{"formula": "ordered Na0.75Li0.25Cl", "sg": "P-43m, #215", "xc": "GGA-PBEsol", "density [g cm⁻³]": 1.678, "average nearest-neighbor distance [Å]": 2.497, "cell length a [Å]": 5.994, "average nearest-neighbor distance at the 4-coordinate Cl site [Å]": 2.601}
{"formula": "TaWSe3Te", "sg": "P3m1", "xc": "PBE+D3(BJ)", "density [g cm⁻³]": 9.312, "average nearest-neighbor distance [Å]": 2.599, "cell length a [Å]": 3.399, "length of lattice vector c [Å]": 13.00, "average nearest-neighbor distance at the 6-coordinate Ta site [Å]": 2.673}
{"formula": "hcp Al", "sg": "P63/mmc, #194", "lab value": "Al (fcc, Fm-3m): density 2690 kg/m³", "xc": "GGA-PBEsol", "density [g cm⁻³]": 2.737, "average nearest-neighbor distance [Å]": 2.832, "cell length a [Å]": 2.832, "average nearest-neighbor distance at the 12-coordinate Al site [Å]": 2.850}
{"formula": "SnPtS4", "sg": "P2/m", "xc": "PBE+D3(BJ)", "density [g cm⁻³]": 6.123, "average nearest-neighbor distance [Å]": 2.430, "cell length a [Å]": 5.282, "b [Å]": 3.630, "length of lattice vector c [Å]": 6.252, "angle between the a and c axes of the conventional cell [degrees]": 90.75}
{"formula": "WN2", "sg": "Fd-3m", "case": "+4.5% uniaxial strain along [001]", "lab value": "unstrained WN2 (hexagonal): density 7700 kg/m³, or 7.7 g/cm³", "xc": "GGA-PBE", "density [g cm⁻³]": 4.439, "average nearest-neighbor distance [Å]": 1.862, "distance from tungsten to the closest atom in its first coordination shell [Å]": 1.862, "distance from W to its farthest first-shell neighbor [Å]": 1.862, "mean lateral strain ε_lat [%]": -1.912}
{"formula": "CS2Zr2", "sg": "I4/mmm, #139", "xc": "r²SCAN+rVV10", "density [g cm⁻³]": 4.122, "average nearest-neighbor distance [Å]": 2.400, "cell length a [Å]": 4.396, "length of lattice vector c [Å]": 10.78, "average nearest-neighbor distance at the 2-coordinate Zr site [Å]": 2.198}
{"formula": "CsNaO6Ta2", "sg": "P4/mmm, #123", "xc": "GGA-PBE", "density [g cm⁻³]": 7.618, "average nearest-neighbor distance [Å]": 2.176, "cell length a [Å]": 4.062, "length of lattice vector c [Å]": 8.110, "average nearest-neighbor distance at the 12-coordinate Cs site [Å]": 2.934}
{"formula": "Hf3Ge3N8", "sg": "R3", "xc": "GGA-PBEsol", "density [g cm⁻³]": 7.750, "average nearest-neighbor distance [Å]": 1.894, "cell length a [Å]": 9.964, "average nearest-neighbor distance at the 4-coordinate Hf site [Å]": 2.030}
{"formula": "In2Ni3Sn2", "sg": "C2/m, #12", "xc": "r2SCAN meta-GGA", "density [g cm⁻³]": 8.579, "average nearest-neighbor distance [Å]": 2.595, "cell length a [Å]": 12.23, "b [Å]": 4.088, "length of lattice vector c [Å]": 5.232, "angle between the a and c axes of the conventional cell [degrees]": 107.9}
{"formula": "CrMnAs2", "sg": "Pmc21", "xc": "GGA-PBEsol", "density [g cm⁻³]": 7.722, "average nearest-neighbor distance [Å]": 2.357, "cell length a [Å]": 3.252, "b [Å]": 6.085, "length of lattice vector c [Å]": 5.580, "average nearest-neighbor distance at the 6-coordinate Mn site [Å]": 2.439}
{"formula": "O6Pb2SnZr", "sg": "Fm-3m, #225", "xc": "r2SCAN meta-GGA", "density [g cm⁻³]": 8.578, "average nearest-neighbor distance [Å]": 2.218, "cell length a [Å]": 8.232, "average nearest-neighbor distance at the 6-coordinate Sn site [Å]": 2.041}
{"formula": "PdPtSbAs", "sg": "P3m1", "xc": "GGA-PBE", "density [g cm⁻³]": 10.47, "average nearest-neighbor distance [Å]": 2.691, "cell length a [Å]": 4.029, "length of lattice vector c [Å]": 5.620, "average nearest-neighbor distance at the 6-coordinate As site [Å]": 2.700}
{"formula": "SiSe2", "sg": "P63/mmc", "lab value": "SiSe2 (phase not stated): density 3.665 g/cm³", "xc": "rev-vdW-DF2", "density [g cm⁻³]": 5.039, "average nearest-neighbor distance [Å]": 2.576, "cell length a [Å]": 3.512, "length of lattice vector c [Å]": 11.48, "minimum Si–neighbor distance d_min [Å]": 2.576}
{"formula": "BrPTe2Zn4", "sg": "Pmm2, #25", "xc": "GGA-PBE", "density [g cm⁻³]": 4.760, "average nearest-neighbor distance [Å]": 2.459, "cell length a [Å]": 4.215, "b [Å]": 8.724, "length of lattice vector c [Å]": 5.954, "first-shell ⟨d⟩ at the Zn site [Å]": 2.471}
{"formula": "MgCu2ZnO4", "sg": "Pmmm", "xc": "r2SCAN meta-GGA", "density [g cm⁻³]": 6.231, "average nearest-neighbor distance [Å]": 2.091, "cell length a [Å]": 2.992, "b [Å]": 4.186, "length of lattice vector c [Å]": 5.974, "average nearest-neighbor distance at the 6-coordinate Cu site [Å]": 2.107}
{"formula": "GePd", "sg": "Pmma, #51", "xc": "GGA-PBE", "density [g cm⁻³]": 8.159, "average nearest-neighbor distance [Å]": 2.555, "cell length a [Å]": 2.924, "b [Å]": 3.609, "length of lattice vector c [Å]": 6.906, "average nearest-neighbor distance at the 6-coordinate Pd site [Å]": 2.646}
{"formula": "MgSSeZn", "sg": "R3m, #160", "xc": "GGA-PBEsol", "density [g cm⁻³]": 3.701, "average nearest-neighbor distance [Å]": 2.383, "cell length a [Å]": 3.995, "length of lattice vector c [Å]": 19.55, "average nearest-neighbor distance at the 4-coordinate Mg site [Å]": 2.472}
{"formula": "CaO4Zn3", "sg": "P3m1, #156", "xc": "GGA-PBEsol", "density [g cm⁻³]": 4.762, "average nearest-neighbor distance [Å]": 1.993, "cell length a [Å]": 3.351, "length of lattice vector c [Å]": 10.76, "average nearest-neighbor distance at the 4-coordinate Ca site [Å]": 2.162}
{"formula": "ordered Cd0.5Zn0.5S", "sg": "P-3m1, #164", "xc": "GGA-PBEsol", "density [g cm⁻³]": 5.572, "average nearest-neighbor distance [Å]": 2.583, "cell length a [Å]": 3.680, "length of lattice vector c [Å]": 6.145, "average nearest-neighbor distance at the 4-coordinate Cd site [Å]": 2.707}
{"formula": "ordered TiS1.5Te0.5", "sg": "P3m1, #156", "xc": "PBE+D3(BJ)", "density [g cm⁻³]": 4.418, "average nearest-neighbor distance [Å]": 2.482, "cell length a [Å]": 3.365, "length of lattice vector c [Å]": 12.25, "average nearest-neighbor distance at the 6-coordinate Ti site [Å]": 2.520}
{"formula": "Ga4N3As", "sg": "P3m1", "xc": "GGA-PBE", "density [g cm⁻³]": 5.745, "average nearest-neighbor distance [Å]": 2.032, "cell length a [Å]": 3.394, "length of lattice vector c [Å]": 11.47, "average nearest-neighbor distance at the 4-coordinate N site [Å]": 2.027}
{"formula": "InGaAl2As2Sb2", "sg": "Pm", "xc": "GGA-PBE", "density [g cm⁻³]": 4.644, "average nearest-neighbor distance [Å]": 2.570, "cell length a [Å]": 7.446, "b [Å]": 8.621, "length of lattice vector c [Å]": 7.453, "angle between the a and c axes of the conventional cell [degrees]": 109.2}
{"formula": "MgS2", "sg": "R-3m, #166", "xc": "GGA-PBE", "density [g cm⁻³]": 2.333, "average nearest-neighbor distance [Å]": 2.276, "cell length a [Å]": 3.983, "length of lattice vector c [Å]": 13.74, "average nearest-neighbor distance at the 8-coordinate Mg site [Å]": 2.954}
{"formula": "Hf", "sg": "Ibam, #72", "lab value": "Hf (P63/mmc): density 13.36 g/cm³ (293 K)", "xc": "r2SCAN meta-GGA", "density [g cm⁻³]": 13.24, "average nearest-neighbor distance [Å]": 2.986, "cell length a [Å]": 5.454, "b [Å]": 8.161, "length of lattice vector c [Å]": 6.033, "minimum Hf–neighbor distance d_min [Å]": 2.972}